Computed values

La2Pt2Au (space group P4/mbm), neutral Au-on-La antisite, 30-atom cell, from the pure elements
functional: GGA-PBEsol
formation energy E_f: 2.54 eV

AlAsB₂P₂ (space group P2₁, no. 4), neutral P vacancy (next to 4 B), 48-atom cell
functional: DSH
theoretical largest gap near E_F: 0.308 eV
theoretical HOMO-LUMO energy gap ΔE_HL: 0.308 eV
total spin magnetic moment of the cell: 1 μB
maximum local spin moment: 0.303 μB

AsAuCa (space group P6₃mc, no. 186), (11-20) facet, 4.4 Å film
functional: HISS
ionization potential (IP): 4.50 eV

Ga₈S₄SeTe₃ (space group P1, no. 1), neutral antisite Se on the Te sublattice (site 1 of 3), 32-atom cell
functional: r²SCAN+D3(BJ)
theoretical largest gap near E_F: 1.339 eV
theoretical HOMO-LUMO energy gap ΔE_HL: 1.339 eV